Simulation summary

r2SCAN + SOC gives ScCoGa in #189 a magnetocrystalline anisotropy constant of 0.40 MJ/m³ and a magneto-crystalline anisotropy energy E$_{MCA}$ of 0.11 meV per magnetic atom.
r2SCAN+rVV10 gives MgHgSe$_2$ in #8 a zz component of the Hg electric-field-gradient tensor in its principal axis system of -45.4 ×10²¹ V/m² and an EFG asymmetry parameter η at the Hg site of 0.31.
r2SCAN predicts that Au-197 Mossbauer data on Ca$_3$Au$_2$In$_3$ in #189 has a quadrupole splitting ΔE$_Q$ of Au of 3.22 mm/s, a zz component of the Au electric-field-gradient tensor in its principal axis system of 30.4 ×10²¹ V/m² and an EFG asymmetry parameter η at the Au site of 0.00.
HSE06 + SOC gives holes in Ba3YInS6 in R-3c a max. power factor/τ (T = 300 K) of 19 ×10¹⁰ W/(m K² s), a max. power factor/τ (T = 600 K) of 29 ×10¹⁰ W/(m K² s) and a max. power factor/τ (T = 900 K) of 35 ×10¹⁰ W/(m K² s).
r2SCAN with HSE06 band edges gives Mn incorporated on the Zn sublattice in Cs$_3$ZnH$_5$ in #140 (at the chemical potentials of the host's decomposition phases) an E$_f$(q = +2, E$_F$ = E$_{VBM}$) of 0.81 eV, an E$_f$(q = +1, E$_F$ = E$_{VBM}$) of 0.04 eV and an E$_f$(q = 0, E$_F$ = E$_{VBM}$) of 0.34 eV.
r2SCAN gives La$_2$HfPt$_3$Ge$_4$ in #115 (remark: metallic, and in good metals electrons carry most of the heat) a ratio of bulk modulus to shear modulus of 4.24, a v$_l$ of 3.89 km s⁻¹, a transverse acoustic velocity of 1.65 km s⁻¹, a mean sound speed of 1.87 km s⁻¹, a Debye temperature of 204 K and a theoretical minimum κ$_L$ of 0.54 W m-1 K-1.
r2SCAN + SOC gives FePd$_3$Au$_2$ in #65 an iron orbital moment m$_{orb}$ for S ∥ a of 0.059 μ_B and a Fe orbital moment for magnetization along the b axis of 0.055 μ_B.
r2SCAN+rVV10 predicts that HgCdS$_2$ in #156 has an rms displacement of Hg along c at 298 K of 0.186 Å, a root-mean-square displacement of mercury perpendicular to the c axis at 298 K of 0.191 Å, an rms displacement of Cd along c at 298 K of 0.151 Å, a root-mean-square displacement of cadmium perpendicular to the c axis at 298 K of 0.141 Å, an rms displacement of S along c at 298 K of 0.136 Å and a root-mean-square displacement of sulfur perpendicular to the c axis at 298 K of 0.136 Å.
r2SCAN + SOC gives La$_2$Fe$_9$Al in #65 a La orbital moment for magnetization along the b axis of -0.014 μ_B, an Al orbital moment for magnetization along the b axis of -0.004 μ_B, a lanthanum orbital moment m$_{orb}$ for S ∥ a of -0.016 μ_B and an aluminum orbital moment m$_{orb}$ for S ∥ a of -0.003 μ_B.
HSE06 gives Ce2H4Se in R-3m a computed E$_g$ of 2.78 eV.
r2SCAN gives SnSbO4 in Cmmm (at 300 K) a lattice thermal conductivity along the a axis of 6.6 W m-1 K-1, a LTC along the b-axis of 6.1 W m-1 K-1 and a κ$_L$ along c of 9.2 W m-1 K-1.
r2SCAN with HSE06 band edges gives InAlP$_2$(110) with a palladium silicide overlayer (remark: this method failed a lab check: a barrier's change between two contacts on one III–V crystal; this method failed a lab check: a barrier's change between two nitrides or other such compounds on Si or Ge) a p-SBH of 0.97 eV.